gaseous NbCl4(NHMe), name: tetrachloro(methylamido)niobium
functional: G0W0@ωB97X-D3(BJ)//ωB97X-D3(BJ)
remark: not checked against measurements
ionization energy of occupied level 19, counted from the highest, degenerate levels grouped: 25.1 eV
ionization energy of occupied level 20, counted from the highest, degenerate levels grouped: 27.9 eV

gaseous WCl5(NiPr2), name: pentachloro(diisopropylamido)tungsten
functional: G0W0@ωB97X-D3(BJ)//ωB97X-D3(BJ)
remark: not checked against measurements
ionization energy of occupied level 19, counted from the highest, degenerate levels grouped: 16.0 eV
ionization energy of occupied level 20, counted from the highest, degenerate levels grouped: 17.4 eV
ionization energy of occupied level 21, counted from the highest, degenerate levels grouped: 19.0 eV
ionization energy of occupied level 22, counted from the highest, degenerate levels grouped: 20.6 eV
ionization energy of occupied level 23, counted from the highest, degenerate levels grouped: 22.8 eV
ionization energy of occupied level 24, counted from the highest, degenerate levels grouped: 23.2 eV

gaseous Mo(MeCp)(CO)2, name: dicarbonyl(methylcyclopentadienyl)molybdenum
functional: G0W0@ωB97X-D3(BJ)//ωB97X-D3(BJ)
remark: not checked against measurements
ionization energy of occupied level 19, counted from the highest, degenerate levels grouped: 17.9 eV
ionization energy of occupied level 20, counted from the highest, degenerate levels grouped: 18.0 eV
ionization energy of occupied level 21, counted from the highest, degenerate levels grouped: 18.0 eV
ionization energy of occupied level 22, counted from the highest, degenerate levels grouped: 18.4 eV
ionization energy of occupied level 23, counted from the highest, degenerate levels grouped: 21.8 eV
ionization energy of occupied level 24, counted from the highest, degenerate levels grouped: 22.8 eV

gaseous Ru(EtCp)Me(CO), name: carbonyl(ethylcyclopentadienyl)(methyl)ruthenium
functional: G0W0@ωB97X-D3(BJ)//ωB97X-D3(BJ)
remark: not checked against measurements
ionization energy of occupied level 19, counted from the highest, degenerate levels grouped: 20.8 eV
ionization energy of occupied level 20, counted from the highest, degenerate levels grouped: 22.8 eV
ionization energy of occupied level 21, counted from the highest, degenerate levels grouped: 24.9 eV
ionization energy of occupied level 22, counted from the highest, degenerate levels grouped: 27.3 eV
ionization energy of occupied level 23, counted from the highest, degenerate levels grouped: 33.7 eV